Calculated properties

formula; space group; method; result
Ti3Fe4Ge4; #71; DFT (r2SCAN); "average QTAIM charge of Ti 1.37 e; average QTAIM charge of Fe -0.03 e; average QTAIM charge of Ge -1.00 e"
YCrF6; #12; r2SCAN+U+rVV10; "E_VBM − E_VBM(opposite spin) 2.01 eV; spin splitting between the conduction band edges 0.78 eV"
BaCo(CO3)2; #2; r2SCAN+U; "45 component of the elastic stiffness tensor in Voigt notation -1.3 GPa; 46 component of the elastic stiffness tensor in Voigt notation -9.3 GPa; 56 component of the elastic stiffness tensor in Voigt notation -12.6 GPa"
SrAg2ZnF8; #2; DFT (r2SCAN); "average Bader volume of Ag 16.0 Å3; average Bader volume of Sr 16.8 Å3; average Bader volume of Zn 8.9 Å3; average Bader volume of F 13.9 Å3"
Ag3Ga2Al6; #166; DFT (r2SCAN); cell volume per atom 16 Å3/atom
CsBeTiTe3; #11; r2SCAN+rVV10; cell volume per atom 32 Å3/atom
CoAl2Se4; #166; r2SCAN+rVV10; enthalpy of formation -0.8 eV per atom
V5P3N; P63/mcm; DFT (r2SCAN); enthalpy of formation -0.9 eV per atom
K2LiAgTe2; #72; r2SCAN+rVV10; cell volume per atom 30 Å3/atom
Tl3CeU2Se6; #12; r2SCAN+rVV10; enthalpy of formation -1.3 eV per atom
Sc2NiSi2; #127; DFT (r2SCAN); "absorptive part of the interband relative permittivity at 3 eV 14; absorptive part of the interband relative permittivity at 5 eV 9.8"
Ga2UCl6; P21/c; r2SCAN+U; cell volume per atom 31 Å3/atom